| Compound | Space group | Case | Theory | Remark | Result |
|---|---|---|---|---|---|
| bare Ir(111) surface | - | O atom (bonded to C, and to Ir of the surface) of intact adsorbed HCOOH, surface concentration Γ = 0.98 nm⁻² | r2SCAN+rVV10 | - | d(O–C) 1.23 Å; interatomic distance of the O-Ir bond (adsorbate to substrate) 2.16 Å; height z (z = 0 at the top heavy atom of the adsorbate-free surface) 2.2 Å |
| bcc-W(110)/B20-CoSi(001) heterointerface | - | bottom-to-top order, 8:3 surface-cell match, maximum strain 1.9%, 10° twist between close-packed rows of successive crystals | RPBE | the same calculation in r2SCAN missed its lab check; an idealized interface | Wa for CoSi over W 3.42 J/m2 |
| gas-phase reaction Hf(NMe2)3(NiPr2) → Hf(NHiPr)(NMe2)3 + propene | - | - | PBE0-D3(BJ) | not checked against measurements | ΔH‡ (298 K), one step 273.1 kJ/mol; entropy of activation at 298 K and 1 bar (one step) -9 J/(mol K) |
| amorphous InGaZnO4 of low density (4.75 g/cm³) | - | In atom (bonded to 5 O at 2.01 to 2.42 Å), defect-free, quenched sample 5 | r²SCAN | such values missed their lab check, which had only other elements; a learned potential made the glass | QCC C_Q for In-115 287 MHz; ηQ 0.78 |
| gas-phase reaction ZrCl(NH2)3 → ZrCl(NH2)2 + NH2 | - | - | PBE0-D3(BJ) | not checked against measurements | bond dissociation energy at 298 K (as an enthalpy) 404.8 kJ/mol; reaction entropy at a temperature of 298 K and a pressure of 1 bar 162 J/(mol K) |
| LaRuGe | P4/nmm | r2SCAN structure | r2SCAN + Boltzmann transport with a constant relaxation time | this method missed its lab check on Hall coefficients for a constant mean free path; a component's sign depends on the scattering that is assumed | weak-field ordinary Hall coefficient at 295 K with the magnetic field along the a axis -0.736 ×10⁻¹⁰ m³/C; initial slope dρ_H/dB of the ordinary Hall resistivity at 295 K for B ∥ c (negative if electron-like) 3.79 ×10⁻¹⁰ m³/C; direction-averaged ordinary low-field Hall coefficient RH at 295 K (negative for electrons) 0.771 ×10⁻¹⁰ m³/C |
| 2H-moly disulfide | - | point defect Au_i | DD-RSH-CAM | a lower state may be missing; this method missed its lab check | highest stable defect charge state 1 e; lowest charge state that is stable -1 e |
| CH3N adsorbed on Ni/Si-terminated NiSi(111) | - | - | r2SCAN+rVV10//rev-vdW-DF2 | the same calculation in rev-vdW-DF2 missed its lab check | E_form (ref. CH4(g), NH3(g), H2(g)) 0.15 eV |
| monoclinic (P21/c) HfO2 with Si on 3.12% of the cation sites and uncompensated vacancies on 1.56% of the O sites | - | stress-free, one quasi-random Hf31SiO63 cell | r2SCAN+rVV10 | - | mean net Bader charge of Si 1.95 e; mean net Bader charge of Hf 2.72 e; mean net Bader charge of O -1.37 e |
| Ca5Cu2Cd | No. 140 | cell and coordinates from the r²SCAN meta-GGA | r2SCAN + Boltzmann transport with a constant mean free path | this method missed its lab check; the bands' parts of the mean Hall coefficient nearly cancel, so unequal scattering could change even its sign | effective carrier density derived from the magnitude of the averaged Hall coefficient at 295 K 18.5 ×10²² cm⁻³; Hall mobility per nm of mean free path at 295 K 0.161 cm²/(V s) |
| the aqueous equilibrium [Au(H2O)2]⁺ + Cl⁻ ⇌ [AuCl(H2O)] + H2O | - | - | DLPNO-CCSD(T)/CBS//B3LYP-D4 plus ωB97M-V/SMD solvation with no outer waters | the same calculation in ωB97M-V/SMD missed its lab check; the method's mean absolute error on like measurements is 9.5 log units | log10 K_assoc at T = 25 °C 20.7 |
| Ir(EtCp) adsorbed on Al/Ir-terminated IrAl(110) | - | - | rev-vdW-DF2 | this method missed its lab check | formation energy E_f with respect to solid iridium and gaseous CH4 and H2 6.31 eV |